DFT results

r²SCAN+D3(BJ) gives C$_{3}$H$_{20}$N$_{4}$S$_{10}$ in Fmm2, no. 42 a mean electron effective mass of 1.01 electron masses.
PBEsol predicts that Ba$_{3}$SrGe$_{2}$O$_{6}$ in P-3m1, no. 164 (-2% (10-10) biaxial strain) (remark: doubtful) has a mean electron effective mass of 0.73 electron masses.
rVV10 predicts that C$_{7}$H$_{7}$ClO$_{4}$ in P-1, no. 2 (P = 1 GPa) (remark: doubtful) has a mean electron effective mass of 6.42 electron masses.
r2SCAN gives Li4Hf2Se5S in Pm a mean electron effective mass of 0.58 electron masses.